DFT results

PBEsol gives L10 NiZn a density of states within about 0.4 eV of the Fermi energy of 0.357 states/eV per atom.
SCAN predicts that the silver copper gallium oxide AgCuGa2O4 (P-6m2) has a calculated E_g^dir of 1.543 eV.
PBEsol predicts that the In3P2Sb (100) surface (I-4m2) (6.5-Å-thick slab) has a specific surface energy of 0.6 J/m2.
PBEsol predicts that the aluminum indium oxide AlInO3 (R32) has a Hill shear modulus of 90.12 GPa, an isotropic Young's modulus in the Voigt–Reuss–Hill (VRH) scheme of 235.2 GPa, a C11 of 355.2 GPa, a C12 of 169.8 GPa, a C13 of 121.2 GPa and a C33 of 293.7 GPa.
PBE+D3(BJ) gives the Pb_In defect in indium sulfide InS (P63/mmc) (1 in every 16 substituted) a substitution energy of 1.4 eV.
PET-MAD-S 1.6 (machine-learned potential) gives AlIn4GaN6 (Cm) a bulk modulus of 158 GPa.
PBE predicts that the neutral V_Cu defect in Al-Cu compound AlCu (P-6m2) (36-atom simulation cell) (remark: doubtful) has a density of states within about 0.4 eV of the Fermi energy of 0.232 states/eV per atom.
MACE-MPA-0 (machine-learned potential) gives TiCrN2 (P4/mmm) a Hill shear modulus of 87.04 GPa, an isotropic Young's modulus in the Voigt–Reuss–Hill (VRH) scheme of 229.4 GPa, a C11 of 298.6 GPa, a C12 of 173.9 GPa, a C13 of 123.8 GPa and a C33 of 460.4 GPa.